According to r²SCAN, C on O's site with added H near the interface of amorphous HfO2 on amorphous InGaZnO4 (3.7 Å into the amorphous InGaZnO4 from interface 2) (remark: one site in one model; includes a wider rearrangement of the stack; an unsure charge correction; the passivant doesn't stay bonded at the defect; its depth differs with its charge; not checked against measurements) has a binding energy (positive if bound) relative to interstitial H 5.8 Å into the amorphous InGaZnO4, Fermi level at the VBM of amorphous InGaZnO4 of -0.82 eV, an E_b (positive if bound) vs. interstitial H 5.8 Å into amorphous InGaZnO4, E_F at mid-gap of amorphous InGaZnO4 of -0.82 eV and an E_B, positive when bound, relative to interstitial H 5.8 Å deep in amorphous InGaZnO4, E_F = E_CBM of amorphous InGaZnO4 of -0.82 eV.